Calculated properties

A sheet of HfZrPtS6 was studied in DFT-PBE (remark: doubtful: the cell and its end members may not have kept one structure), where its E<sub>mix</sub> (reference: HfPt<sub>2</sub>S<sub>6</sub> and HfZr<sub>2</sub>S<sub>6</sub> sheets of the same type) equals 42.83 meV atom⁻¹.